Calculated properties

We ran HSE06 hybrid DFT on a neutral Tl vacancy in ThTl2F6 (P-62m) (27-atom cell, from the pure elements) (remark: doubtful: it includes the strain energy of another functional's geometry) and found that its formation energy E_f is 3.60 eV.
When a neutral vacant indium site (Va_In) in indium gallium nitride (InGa3N4) (P-4m2) (32-atom cell, from the pure elements) is calculated with HSE06 hybrid DFT (remark: doubtful: it includes the strain energy of another functional's geometry), the formation energy E_f is 5.95 eV.
When a neutral S-on-Te antisite (next to 3 Hf) in HfSnS3Te (Cm) (24-atom cell, from the pure elements) is calculated with r2SCAN+D3(BJ), the formation energy E_f is -1.26 eV.
When a neutral C interstitial in RuNi4 (I4/m) (30-atom cell, Ru-rich) is calculated with HSE06 hybrid DFT (remark: doubtful: it includes the strain energy of another functional's geometry), the formation energy E_f is 0.44 eV.
We ran r2SCAN meta-GGA on a neutral vacant gallium site (Va_Ga) (site 2 of 4) in indium gallium aluminum nitride (In3Ga4AlN8) (R3m) (48-atom cell, from the pure elements) and found that its formation energy E_f is 7.01 eV.
We ran HSE06 hybrid DFT on a neutral vacant carbon site (Va_C) in KNiAu3C6N6 (P312) (34-atom cell, from the pure elements) (remark: doubtful: it includes the strain energy of another functional's geometry) and found that its formation energy E_f is 3.10 eV.
When a neutral vacant phosphorus site (Va_P) (next to 1 Al and 3 In) in In2Al2N3P (Pm) (32-atom cell, from the pure elements) is calculated with DFT (PBEsol), the formation energy E_f is 0.05 eV.
When a neutral vacant zinc site (Va_Zn) (site 1 of 2) in magnesium cadmium zinc telluride (MgCdZn2Te4) (Pm) (32-atom cell, from the pure elements) is calculated with PET-OMat-S (machine-learned potential), the formation energy E_f is 2.24 eV.